Computed values

Q: What does r2SCAN+D3(BJ) give for C20H10Br8O4 (P-1)?
A: The m_h* (harmonic average over directions) is 2.135 m0.